Crystal  Space group  Case  Theory  Nearest N–Ti separation [angstrom]  Shortest distance from N to any Ti site of the undistorted host lattice [angstrom]
Ti  P63/mmc  interstitial N, most stable site, N next to 6 Ti  r2SCAN  2.06  2.05